Computed values

Q: What does GGA-PBEsol give for titanium orthosilicate in P2, monoclinic?
A: The shortest bond length from O to its first coordination sphere is 1.626 angstrom and the longest O–neighbour distance in the first coordination sphere is 1.813 angstrom.

Task: estimate the MACE-MPA-0 (machine-learned potential) result for SnSiGeO6 in P2.
Answer: mean atomic volume 17.6 Å³/atom

Q: What does GGA-PBE give for Ba2SnTiO6 in P4/mmm, tetragonal ((001) biaxial strain, ε = -1.6%)?
A: The calculated lowest direct bandgap is 2.748 eV.

Task: estimate the GFN1-xTB (tight binding) result for Mo6AgS8 Chevrel phase ([1-100] axis strained uniaxially by +1.5%) (remark: doubtful: the cells may differ in a second way, such as a distortion that only some of them made, so their differences needn't come from the stated change).
Answer: D(E) averaged from about 0.4 eV below to about 0.4 eV above EF 0.678 states/eV per atom, elastic strain energy -2.998 meV/atom and uniaxial stress (+ tensile, − compressive) -0.082 GPa